When orthorhombic La₄Ir(104) surface in No. 57 is calculated with DFT (PBEsol), the work function is 3.0 eV.
We ran DFT (r2SCAN) on tetragonal Zr₄CuGe(211) surface in No. 124 and found that its work function is 4.0 eV.
We ran DFT (r2SCAN) on the (221) surface of TaO in Pm-3m and found that its work function is 3.8 eV.
When tetragonal Ni₄AuAl₃(112) surface in No. 123 (no spin) is calculated with DFT (r2SCAN), the work function is 4.9 eV.
We ran r²SCAN+rVV10 on trigonal Sc₃Cu₂Ga(011̄4) surface in No. 164 and found that its work function is 3.9 eV.
When monoclinic NiGa₁₅Bi₈P₈(001) surface in No. 5 is calculated with r²SCAN+rVV10, the work function is 4.8 eV.
When hexagonal Y₃In(303̄1) surface in No. 194 is calculated with DFT (PBEsol), the work function is 3.5 eV.
When orthorhombic PdAu(001) surface in No. 51 is calculated with DFT (r2SCAN), the work function is 5.4 eV.
When bcc magnesium(100) surface is calculated with DFT (r2SCAN), the work function is 3.5 eV. Experimentally, Mg (P63/mmc) has a work function of 3.61 eV (contact potential difference).
We ran DFT (r2SCAN) on tetragonal Pd₅Ag₂Sn(114) surface in No. 139 and found that its work function is 4.8 eV.
We ran DFT (r2SCAN) on tetragonal Sc₂In₃(100) surface in No. 83 and found that its work function is 4.1 eV.
We ran DFT (r2SCAN) on the (21-32) surface of BaAg3Cd2 in P6/mmm and found that its work function is 3.2 eV.
We ran DFT (r2SCAN) on monoclinic AgAu₅(100) surface in No. 12 and found that its work function is 5.1 eV.
We ran DFT (r2SCAN) on tetragonal LaNi₂SnSb(103) surface in No. 129 (no spin) and found that its work function is 4.0 eV.
We ran DFT (r2SCAN) on orthorhombic BaAg₂In₂(012) surface in No. 62 and found that its work function is 3.1 eV.
We ran DFT (r2SCAN) on cubic SrPdSi(502) surface in No. 198 and found that its work function is 3.4 eV.